compound, case, method, remark, mixing energy relative to isostructural Na2ReI6 and Na2ReBr6 sheets [meV per atom]
Na2ReI4Br2, sheet, MACE-MPA-0 (machine-learned potential), doubtful: the cell and its end members may not have kept one structure, -1.863